Simulation summary

Task: estimate the PET-OMat-S (machine-learned potential) result for La3Fe2Ge2 [Immm].
Answer: formation enthalpy -0.4 eV/atom

Q: What does PET-MAD-S 1.6 (machine-learned potential) give for Ta3VC2P2 [P-3m1]?
A: The formation enthalpy is -0.8 eV/atom.